DFT results

Xe (Im-3m, cubic) by rVV10 → effective mass of electrons 0.36 m₀
chalcopyrite CuAlS₂ (I-42d, tetragonal), biaxial ε_∥ = -1%, (001) plane by HSE06 → effective mass of electrons 0.30 m₀ [experiment: unstrained CuAlS2 (I-42d): electron mass 0.12 m_e (single crystal, exciton reflectivity analysis)]